First-principles data

When an O atom (bonded to 1 In, 1 Ga and 2 Zn; to 2 In and 2 Zn without the defect; 2.74 Å from the defect) at an O vacancy holding one H (charge +1; as H on metal; the missing O was bonded to 1 In and 2 Zn; nearest metals Zn at 2.0 Å, Zn at 2.2 Å, In at 2.5 Å, Zn at 3.0 Å and In at 3.1 Å) in a-In–Ga–Zn–O with cation ratio In:Ga:Zn = 2:1:3 is calculated with LAK on r2SCAN geometries (remark: such values missed their lab check; a learned potential made the glass), the quadrupole coupling C_Q of ¹⁷O is -2.20 MHz.
We ran LAK on r2SCAN geometries on an O atom (bonded to 1 In and 3 Zn; 3.16 Å from the defect) at an O vacancy (charge 0; the missing O was bonded to 1 In and 2 Zn; nearest metals Zn at 1.6 Å, Zn at 1.7 Å, In at 1.9 Å, Zn at 3.0 Å and Zn at 3.0 Å) in a-In–Ga–Zn–O with cation ratio In:Ga:Zn = 1:3:6 (remark: such values missed their lab check; a learned potential made the glass) and found that its quadrupole coupling C_Q of ¹⁷O is 1.31 MHz.
When an O atom (bonded to 3 In and 1 Zn; to 3 In without the defect; 3.36 Å from the defect) at interstitial H (charge -1; as a hydroxyl; nearest metals Zn at 2.4 Å, Zn at 2.5 Å, In at 2.8 Å, In at 2.9 Å and In at 2.9 Å) in amorphous In-Ga-Zn oxide (In:Ga:Zn = 2:2:1) is calculated with LAK on r2SCAN geometries (remark: such values missed their lab check; a learned potential made the glass; metals trap two of the electrons, and in HSE06 such forms are almost never as stable as charge +1; includes a lasting rearrangement of the glass), the quadrupole coupling C_Q of ¹⁷O is 2.83 MHz.
We ran LAK on r2SCAN geometries on an O atom (bonded to 2 In, 1 Ga and 1 Zn; 3.54 Å from the defect) at an O vacancy (charge 0; the missing O was bonded to 3 In and 1 Zn; nearest metals In at 1.3 Å, In at 2.1 Å, Zn at 2.2 Å, In at 2.9 Å and Ga at 3.0 Å) in InGaZnO4 (amorphous) (remark: such values missed their lab check; a learned potential made the glass) and found that its quadrupole coupling C_Q of ¹⁷O is 1.62 MHz.
When an O atom (bonded to 1 In and 2 Ga; 2.44 Å from the defect) at an O vacancy holding one H (charge -1; as H on metal; the missing O was bonded to 1 In and 3 Ga; nearest metals Ga at 1.8 Å, Ga at 2.2 Å, In at 2.2 Å, Ga at 2.4 Å and Ga at 3.0 Å) in a-In–Ga–Zn–O with cation ratio In:Ga:Zn = 1:3:2 is calculated with LAK on r2SCAN geometries (remark: such values missed their lab check; a learned potential made the glass; metals trap two of the electrons, and in HSE06 such forms are almost never as stable as charge +1; includes a lasting rearrangement of the glass), the quadrupole coupling C_Q of ¹⁷O is 5.07 MHz.
When an O atom (bonded to 3 In; 3.62 Å from the defect) at interstitial H (charge -1; as H on metal; nearest metals In at 1.7 Å, In at 2.4 Å, In at 3.1 Å, Zn at 3.3 Å and Zn at 3.6 Å) in amorphous In-Ga-Zn oxide (In:Ga:Zn = 4:2:3) is calculated with r2SCAN (remark: such values missed their lab check; a learned potential made the glass; usually not the lowest form at this charge), the quadrupole coupling C_Q of ¹⁷O is 6.21 MHz and the field-gradient asymmetry η is 0.48.
We ran r2SCAN on an O atom (bonded to 2 In and 1 Ga at 1.81 to 2.18 Å) in amorphous In-Ga-O with In:Ga = 3:1 (sample 1, generated by quenching, no defect introduced) (remark: such values missed their lab check; a learned potential made the glass; the sign means little, as η is near 1) and found that its quadrupole coupling C_Q of ¹⁷O is 4.64 MHz and its field-gradient asymmetry η is 0.97.
We ran HSE06 on r2SCAN geometries on an O atom (bonded to 3 Ga; 3.76 Å from the defect) at an O vacancy holding two H (charge +2; as one H on metal and a hydroxyl; the missing O was bonded to 2 Ga and 2 Zn; nearest metals Ga at 1.8 Å, Zn at 2.2 Å, Ga at 2.3 Å, Zn at 2.5 Å and Ga at 3.2 Å) in amorphous Ga-Zn oxide (Ga:Zn = 5:1) (remark: such values missed their lab check; a learned potential made the glass) and found that its quadrupole coupling C_Q of ¹⁷O is 4.42 MHz.